Relaxed structures from a DFT study of these cases:
- the reaction Sc* + F* + Hdmae(g) → Sc(dmae)* + HF(g) (dmae = 2-dimethylaminoethoxide) at a top Sc atom (originally bonded to 5 F) on ScF3(100) at its fivefold site
- the reaction Sc(dmae)* + 2 F* → Sc vacancy + ScF2(dmae)(g) (dmae = 2-dimethylaminoethoxide) at a top Sc atom (originally bonded to 5 F) on ScF3(100) at its fivefold site
- the reaction Sc* + 3 F* → Sc vacancy + ScF3(g) at a top Sc atom (originally bonded to 5 F) on ScF3(100) at its fivefold site
- the reaction Sc* + 3 F* + Hdmae(g) → Sc vacancy + ScF2(dmae)(g) + HF(g) (dmae = 2-dimethylaminoethoxide) at a top Sc atom (originally bonded to 5 F) on ScF3(100) at its fivefold site
- the etch reaction ScF3(s) + Hdmae(g) → ScF2(dmae)(g) + HF(g) (dmae = 2-dimethylaminoethoxide) of bulk ScF3 (Pm-3m)
- a top Sc atom (originally bonded to 5 F) carrying 1 dmae (the surface has 1 F fewer; dmae = 2-dimethylaminoethoxide) on ScF3(100) at its fivefold site

They can include metastable forms and reference structures, such as a clean host or a free molecule. Learned potentials proposed many of the starting structures, and made any amorphous part.

A slab (C4F89H10NOSc30), relaxed in r2SCAN+rVV10 with the first 35 atoms held:
135
Lattice="12.7155 0 0 0 12.7155 0 0 0 32.5" pbc="T T F"
F 8.837 1.39 6.002
F 1.21 3.934 6.002
F 6.298 6.477 6
F 11.379 9.02 6.001
F 3.749 11.561 6.002
Sc 8.912 1.263 7.825
Sc 1.282 3.806 7.824
Sc 6.368 6.349 7.822
Sc 11.455 8.892 7.823
Sc 3.825 11.435 7.824
F 10.866 0.598 7.906
F 0.639 1.844 7.917
F 3.237 3.141 7.907
F 5.725 4.387 7.915
F 8.323 5.684 7.906
F 10.812 6.931 7.918
F 0.694 8.227 7.903
F 3.183 9.474 7.919
F 5.78 10.771 7.904
F 8.268 12.017 7.918
F 4.487 0.663 8.087
F 6.963 1.904 8.101
F 9.573 3.205 8.089
F 12.049 4.447 8.099
F 1.943 5.748 8.091
F 4.419 6.989 8.096
F 7.029 8.292 8.088
F 9.506 9.533 8.1
F 12.117 10.835 8.087
F 1.877 12.076 8.102
Sc 0.005 0.001 8.293
Sc 5.091 2.544 8.293
Sc 10.177 5.087 8.293
Sc 2.548 7.63 8.292
Sc 7.634 10.173 8.293
F 8.975 1.164 10.019
F 1.341 3.686 9.969
F 6.43 6.22 9.967
F 11.53 8.776 9.962
F 3.916 11.303 9.97
F 12.627 0.157 10.204
F 5.015 2.696 10.205
F 10.09 5.217 10.207
F 2.468 7.782 10.207
F 7.532 10.319 10.206
Sc 1.28 3.805 11.92
Sc 6.365 6.346 11.917
Sc 11.45 8.893 11.911
Sc 3.822 11.435 11.919
F 1.903 12.045 11.904
F 4.437 0.641 11.98
Sc 8.912 1.258 12.009
F 6.978 1.877 12.003
F 9.527 3.191 12.043
F 12.073 4.419 11.984
F 1.888 5.733 11.978
F 4.438 6.959 11.98
F 6.97 8.269 11.959
F 9.522 9.497 11.961
F 12.065 10.813 11.982
F 0.679 1.899 12.22
F 3.187 3.202 12.188
F 5.756 4.443 12.218
F 8.272 5.746 12.218
F 10.848 6.985 12.17
F 0.642 8.288 12.221
F 3.215 9.527 12.218
F 5.723 10.823 12.25
F 8.301 12.049 12.215
F 10.834 0.646 12.255
Sc 5.096 2.532 12.259
Sc 10.181 5.078 12.264
Sc 2.549 7.621 12.265
Sc 7.633 10.157 12.26
Sc 0.018 12.702 12.261
F 8.793 1.38 14.038
F 1.222 3.985 13.986
F 6.28 6.529 13.981
F 11.336 9.035 13.973
F 3.674 11.627 13.984
F 5.08 2.423 14.217
F 10.291 5.035 14.221
F 2.616 7.486 14.223
F 7.69 9.956 14.216
F 0.231 12.502 14.197
F 10.82 0.581 15.745
Sc 1.292 3.831 15.896
Sc 6.358 6.356 15.888
Sc 11.443 8.908 15.882
Sc 3.791 11.46 15.892
Sc 8.959 1.233 16.045
F 8.259 12.057 16.038
F 0.696 1.951 16.079
F 5.731 4.489 16.097
F 8.227 5.703 16.085
F 10.829 7.037 16.14
F 0.591 8.238 16.084
F 3.177 9.578 16.071
F 5.655 10.777 16.088
F 7.056 1.918 16.186
F 9.598 3.136 16.208
F 3.152 3.18 16.159
Sc 12.711 0.014 16.308
F 4.476 0.566 16.297
Sc 5.118 2.529 16.337
F 12.161 4.433 16.326
Sc 10.19 5.08 16.343
F 1.931 5.667 16.309
F 4.512 6.979 16.294
F 7.005 8.179 16.324
F 9.596 9.519 16.321
Sc 7.616 10.146 16.329
F 12.112 10.723 16.274
Sc 2.55 7.632 16.359
F 1.98 12.068 16.424
H 9.805 11.685 18.022
O 12.227 0.187 18.098
F 5.134 2.638 18.18
F 10.079 5.191 18.181
F 2.486 7.791 18.186
F 7.546 10.316 18.169
N 9.198 0.963 18.383
H 7.342 12.656 18.437
H 7.222 1.714 18.601
H 10.788 2.338 18.645
H 9.167 3.033 18.754
C 9.93 12.434 18.806
C 7.799 0.831 18.866
C 9.775 2.17 19.009
C 11.403 12.565 19.162
H 11.693 11.584 19.566
H 9.429 12.038 19.698
H 11.538 0.568 19.979
H 7.795 0.727 19.956
H 9.792 2.071 20.1

A slab (C4F89H10NOSc30), relaxed in r2SCAN+rVV10 with the first 35 atoms held:
135
Lattice="12.7155 0 0 0 12.7155 0 0 0 32.5" pbc="T T F"
F 8.837 1.39 6.002
F 1.21 3.934 6.002
F 6.298 6.477 6
F 11.379 9.02 6.001
F 3.749 11.561 6.002
Sc 8.912 1.263 7.825
Sc 1.282 3.806 7.824
Sc 6.368 6.349 7.822
Sc 11.455 8.892 7.823
Sc 3.825 11.435 7.824
F 10.866 0.598 7.906
F 0.639 1.844 7.917
F 3.237 3.141 7.907
F 5.725 4.387 7.915
F 8.323 5.684 7.906
F 10.812 6.931 7.918
F 0.694 8.227 7.903
F 3.183 9.474 7.919
F 5.78 10.771 7.904
F 8.268 12.017 7.918
F 4.487 0.663 8.087
F 6.963 1.904 8.101
F 9.573 3.205 8.089
F 12.049 4.447 8.099
F 1.943 5.748 8.091
F 4.419 6.989 8.096
F 7.029 8.292 8.088
F 9.506 9.533 8.1
F 12.117 10.835 8.087
F 1.877 12.076 8.102
Sc 0.005 0.001 8.293
Sc 5.091 2.544 8.293
Sc 10.177 5.087 8.293
Sc 2.548 7.63 8.292
Sc 7.634 10.173 8.293
F 8.949 1.146 10.036
F 1.335 3.682 9.966
F 6.438 6.202 9.961
F 11.523 8.736 9.967
F 3.903 11.296 9.965
F 12.648 0.184 10.199
F 5.04 2.702 10.206
F 10.094 5.266 10.208
F 2.452 7.788 10.205
F 7.554 10.35 10.203
F 4.493 0.625 11.94
F 9.571 3.18 11.948
Sc 1.274 3.805 11.917
Sc 6.365 6.349 11.909
F 4.455 7.008 11.936
F 7.031 8.254 11.924
Sc 11.459 8.889 11.916
F 9.551 9.547 11.947
F 12.136 10.795 11.9
Sc 3.835 11.433 11.914
F 1.931 12.099 11.95
Sc 8.917 1.267 12.027
F 12.086 4.479 11.965
F 1.943 5.714 11.977
F 6.998 1.923 12.077
F 10.817 0.589 12.232
F 0.626 1.913 12.228
F 3.165 3.153 12.174
F 5.71 4.458 12.233
F 8.256 5.701 12.241
F 0.629 8.226 12.229
F 3.169 9.545 12.218
F 5.721 10.768 12.222
Sc 0.018 12.697 12.242
Sc 5.089 2.532 12.258
Sc 10.177 5.071 12.264
F 10.797 7.003 12.276
Sc 2.556 7.618 12.263
Sc 7.648 10.158 12.252
F 8.256 12.078 12.282
F 1.195 3.996 13.978
F 6.233 6.577 13.955
F 11.399 9.187 13.961
F 3.762 11.627 13.976
F 8.923 1.492 14.081
F 5.011 2.37 14.208
F 10.244 4.787 14.211
F 2.646 7.494 14.219
F 7.725 9.924 14.198
F 0.134 12.496 14.189
F 10.804 7.01 15.779
Sc 1.249 3.816 15.887
F 8.168 5.542 15.941
Sc 6.348 6.335 15.853
Sc 11.455 8.873 15.855
Sc 3.841 11.433 15.882
F 10.786 0.472 16.041
F 0.554 1.951 15.992
F 5.616 4.492 15.991
F 5.685 10.709 16.044
F 8.22 12.058 16.033
Sc 8.913 1.261 16.095
F 7.024 1.98 16.148
F 0.59 8.182 16.084
F 3.17 9.575 16.102
F 3.071 3.07 16.15
F 2.004 12.084 16.249
Sc 5.066 2.53 16.317
Sc 10.153 5.06 16.305
F 1.993 5.625 16.266
F 4.536 7.014 16.313
F 7.088 8.123 16.273
F 9.632 9.512 16.326
Sc 7.653 10.116 16.307
F 12.157 10.691 16.335
Sc 0.024 12.673 16.29
F 4.526 0.525 16.364
F 12.177 4.525 16.372
Sc 2.56 7.608 16.362
O 9.782 3.045 16.779
H 11.183 2.084 17.99
F 10 5.722 18.033
F 0.052 0.225 18.124
F 5.084 2.769 18.15
C 10.352 2.789 18.087
F 7.517 10.221 18.148
F 2.461 7.739 18.187
N 8.777 0.955 18.422
H 9.354 11.642 18.414
H 10.741 3.712 18.521
H 7.073 12.44 18.521
H 10.702 0.074 18.618
H 6.74 1.476 18.655
C 7.418 0.673 18.927
C 9.668 12.577 18.871
C 9.261 2.243 18.972
H 8.428 2.95 18.974
H 7.44 0.587 20.02
H 9.607 2.114 20.005
H 9.589 12.468 19.959

A slab (C4F89H10NOSc30), relaxed in r2SCAN+rVV10 with the first 35 atoms held:
135
Lattice="12.7155 0 0 0 12.7155 0 0 0 32.5" pbc="T T F"
F 8.837 1.39 6.002
F 1.21 3.934 6.002
F 6.298 6.477 6
F 11.379 9.02 6.001
F 3.749 11.561 6.002
Sc 8.912 1.263 7.825
Sc 1.282 3.806 7.824
Sc 6.368 6.349 7.822
Sc 11.455 8.892 7.823
Sc 3.825 11.435 7.824
F 10.866 0.598 7.906
F 0.639 1.844 7.917
F 3.237 3.141 7.907
F 5.725 4.387 7.915
F 8.323 5.684 7.906
F 10.812 6.931 7.918
F 0.694 8.227 7.903
F 3.183 9.474 7.919
F 5.78 10.771 7.904
F 8.268 12.017 7.918
F 4.487 0.663 8.087
F 6.963 1.904 8.101
F 9.573 3.205 8.089
F 12.049 4.447 8.099
F 1.943 5.748 8.091
F 4.419 6.989 8.096
F 7.029 8.292 8.088
F 9.506 9.533 8.1
F 12.117 10.835 8.087
F 1.877 12.076 8.102
Sc 0.005 0.001 8.293
Sc 5.091 2.544 8.293
Sc 10.177 5.087 8.293
Sc 2.548 7.63 8.292
Sc 7.634 10.173 8.293
F 8.961 1.208 10.026
F 1.335 3.705 9.967
F 6.443 6.236 9.965
F 11.543 8.828 9.968
F 3.89 11.328 9.969
F 12.658 0.104 10.211
F 5.035 2.67 10.208
F 10.067 5.159 10.209
F 2.451 7.767 10.206
F 7.548 10.277 10.205
Sc 1.273 3.81 11.918
Sc 6.363 6.351 11.915
F 4.426 6.935 11.945
Sc 11.457 8.893 11.921
Sc 3.828 11.437 11.92
F 4.402 0.657 12.005
Sc 8.909 1.264 12.019
F 12.056 4.383 11.999
F 1.849 5.745 12.02
F 6.949 8.278 12.011
F 9.523 9.477 11.997
F 1.896 12.017 12.005
F 6.968 1.857 12.074
F 10.881 6.975 12.055
F 12.038 10.822 12.072
F 8.329 12.043 12.145
F 10.846 0.692 12.196
F 0.714 1.886 12.182
F 3.193 3.243 12.159
F 9.487 3.207 12.152
F 5.784 4.435 12.187
F 8.276 5.781 12.231
F 0.66 8.323 12.231
F 3.247 9.519 12.19
F 5.741 10.853 12.195
Sc 5.087 2.542 12.264
Sc 10.179 5.093 12.273
Sc 2.554 7.624 12.266
Sc 7.64 10.165 12.262
Sc 0.012 12.712 12.273
F 1.22 3.909 13.989
F 6.212 6.49 13.975
F 11.326 8.895 13.994
F 3.775 11.562 13.986
F 8.851 1.224 14.055
F 5.022 2.49 14.226
F 10.347 5.239 14.216
F 2.667 7.513 14.222
F 7.674 10.058 14.223
F 0.091 12.62 14.235
F 9.568 3.184 15.82
Sc 1.269 3.818 15.904
Sc 6.355 6.38 15.883
Sc 11.45 8.877 15.91
Sc 3.831 11.446 15.898
F 8.235 5.791 16.049
F 0.625 8.271 16.036
Sc 8.918 1.323 16.071
F 6.996 1.905 16.129
F 3.244 9.561 16.131
F 8.316 12.099 16.144
F 10.815 0.641 16.181
F 0.676 1.936 16.166
F 3.13 3.201 16.215
F 5.764 4.498 16.177
F 9.593 9.493 16.248
F 5.702 10.839 16.165
F 4.428 0.586 16.279
Sc 5.078 2.547 16.344
F 12.159 4.438 16.31
Sc 10.178 5.069 16.336
F 1.914 5.667 16.252
F 4.507 6.956 16.339
F 6.964 8.228 16.259
Sc 7.654 10.181 16.347
F 12.075 10.729 16.267
F 1.972 12.024 16.254
F 10.873 7.044 16.398
Sc 2.558 7.624 16.361
Sc 0.021 12.694 16.362
H 7.531 3.327 18.138
O 9.875 4.679 18.124
F 0.051 0.015 18.205
F 5.142 2.569 18.192
F 2.416 7.737 18.187
F 7.638 10.217 18.195
N 8.847 1.698 18.413
H 6.936 0.789 18.477
H 10.894 2.185 18.645
H 8.302 12.365 18.574
H 10.517 0.463 18.755
C 7.934 0.625 18.88
C 8.259 3 18.881
C 10.172 1.459 19.017
C 9.209 4.14 19.214
H 8.581 4.911 19.685
H 7.695 2.795 19.798
H 7.87 0.642 19.974
H 9.932 3.829 19.977
H 10.12 1.528 20.11

A slab (C4F89H10NOSc30), relaxed in r2SCAN+rVV10 with the first 35 atoms held:
135
Lattice="12.7155 0 0 0 12.7155 0 0 0 32.5" pbc="T T F"
F 8.837 1.39 6.002
F 1.21 3.934 6.002
F 6.298 6.477 6
F 11.379 9.02 6.001
F 3.749 11.561 6.002
Sc 8.912 1.263 7.825
Sc 1.282 3.806 7.824
Sc 6.368 6.349 7.822
Sc 11.455 8.892 7.823
Sc 3.825 11.435 7.824
F 10.866 0.598 7.906
F 0.639 1.844 7.917
F 3.237 3.141 7.907
F 5.725 4.387 7.915
F 8.323 5.684 7.906
F 10.812 6.931 7.918
F 0.694 8.227 7.903
F 3.183 9.474 7.919
F 5.78 10.771 7.904
F 8.268 12.017 7.918
F 4.487 0.663 8.087
F 6.963 1.904 8.101
F 9.573 3.205 8.089
F 12.049 4.447 8.099
F 1.943 5.748 8.091
F 4.419 6.989 8.096
F 7.029 8.292 8.088
F 9.506 9.533 8.1
F 12.117 10.835 8.087
F 1.877 12.076 8.102
Sc 0.005 0.001 8.293
Sc 5.091 2.544 8.293
Sc 10.177 5.087 8.293
Sc 2.548 7.63 8.292
Sc 7.634 10.173 8.293
F 8.958 1.195 10.024
F 1.319 3.692 9.963
F 6.418 6.218 9.966
F 11.528 8.81 9.972
F 3.875 11.306 9.97
F 12.669 0.122 10.211
F 5.049 2.708 10.203
F 10.093 5.17 10.211
F 2.476 7.79 10.207
F 7.563 10.294 10.203
F 4.415 0.652 11.937
Sc 1.272 3.813 11.912
Sc 6.361 6.347 11.916
Sc 11.453 8.892 11.927
Sc 3.826 11.438 11.92
Sc 8.905 1.257 12.017
F 12.058 4.398 12.026
F 1.863 5.747 11.967
F 4.432 6.947 11.984
F 6.961 8.273 11.96
F 9.525 9.484 12.017
F 12.05 10.818 12.04
F 1.899 12.031 12.017
F 6.971 1.871 12.064
F 3.186 3.226 12.14
F 9.501 3.195 12.129
F 10.865 6.978 12.11
F 10.838 0.673 12.192
F 0.694 1.897 12.213
F 5.76 4.443 12.242
F 8.27 5.759 12.191
F 0.653 8.309 12.22
F 3.227 9.529 12.233
F 5.732 10.834 12.182
F 8.31 12.042 12.166
Sc 5.083 2.536 12.252
Sc 10.173 5.085 12.28
Sc 2.55 7.624 12.267
Sc 7.633 10.157 12.259
Sc 0.008 12.712 12.269
F 1.261 3.98 13.97
F 6.306 6.556 13.978
F 11.357 8.939 14.005
F 3.816 11.63 13.989
F 8.851 1.239 14.054
F 4.991 2.384 14.202
F 10.245 5.19 14.234
F 2.632 7.478 14.224
F 7.632 10.025 14.219
F 0.072 12.581 14.229
Sc 1.254 3.841 15.881
Sc 6.338 6.377 15.887
Sc 11.446 8.897 15.923
Sc 3.828 11.464 15.899
F 9.502 3.176 15.954
F 5.723 4.492 15.963
F 0.611 8.269 16.049
Sc 8.889 1.28 16.075
F 6.981 1.918 16.138
F 0.646 1.955 16.08
F 3.107 3.185 16.146
F 3.23 9.572 16.07
F 8.279 12.074 16.103
F 10.806 0.639 16.159
F 12.127 4.454 16.2
F 8.195 5.783 16.238
F 9.58 9.503 16.215
F 5.686 10.834 16.201
F 1.963 12.032 16.236
Sc 0.015 -0.001 16.345
Sc 5.061 2.564 16.306
F 1.9 5.674 16.312
F 4.493 6.951 16.336
F 6.942 8.225 16.285
Sc 7.636 10.162 16.345
F 12.067 10.741 16.336
F 4.428 0.59 16.369
Sc 10.151 5.091 16.374
F 10.837 7.066 16.407
Sc 2.548 7.635 16.361
H 10.878 2.653 18.066
F 5.099 2.833 18.136
F 0.099 0.162 18.182
O 10.127 4.567 18.179
F 2.438 7.818 18.182
F 7.688 10.243 18.191
N 8.769 1.257 18.43
H 7.277 12.474 18.435
H 6.66 1.437 18.549
H 8.141 3.252 18.532
H 9.628 12.063 18.637
C 10.279 3.292 18.735
H 10.79 0.678 18.791
C 7.441 0.749 18.852
C 9.781 0.355 19.024
C 8.914 2.629 18.988
H 10.84 3.368 19.673
H 7.419 0.664 19.945
H 9.654 0.328 20.113
H 8.699 2.581 20.063

A molecule (C4F2H10NOSc), relaxed in r2SCAN+rVV10:
19
C4F2H10NOSc
Sc 1.434 -0.624 1.388
F 3.095 -0.735 0.529
F 0.603 -2.15 2.093
O 0.704 1.104 1.85
C -0.426 1.595 1.2
C -1.068 0.473 0.384
N -0.014 -0.298 -0.325
C -0.572 -1.527 -0.907
C 0.641 0.511 -1.365
H -0.163 2.441 0.548
H -1.173 1.972 1.912
H -1.816 0.847 -0.331
H -1.561 -0.229 1.061
H 0.226 -2.094 -1.386
H -1.009 -2.134 -0.116
H -1.337 -1.292 -1.657
H 1.415 -0.084 -1.846
H -0.088 0.838 -2.117
H 1.108 1.385 -0.916
